First-principles data

| Compound | Space group | Case | Method | Remark | Binding energy to the dislocation (positive = attractive) at a Fermi level 0.48 eV above the VBM [eV] | Binding energy to the dislocation (positive = attractive) at a Fermi level 2.4 eV above the VBM [eV] |
|---|---|---|---|---|---|---|
| SiC | P63mc | interstitial B at the C core of the basal 90° Shockley partial, 4H polytype, Burgers vector 1/3⟨1-100⟩, line along ⟨11-20⟩, glide plane (0001), core structure: glide set, with the double-period reconstruction, one defect per 12.3 Å of line | r2SCAN | this method missed its lab check in Si; the core shifts or is rebuilt, so it depends on the defects' spacing | 4.03 | 7.16 |